With PET-MAD-S 1.6 (machine-learned potential), we obtain for ordered Ga0.375Al0.625As (space group #8) (Cm ordering, 58% unlike pairs) a volume per atom of 22.9 Å3/atom.